Q: What does PBE0@PBE give for hexagonal PbBPF10 (P-62m, no. 189)?
A: The theoretical band gap is 8.85 eV.

Q: What does rigid-ion Morse (force field) give for MgNiO2 (R-3m) (+1.2% biaxial strain in the (0001) plane)?
A: The energy relative to the unstrained cell is 2.981 meV/atom and the mean in-plane stress, positive in tension is 4.171 GPa.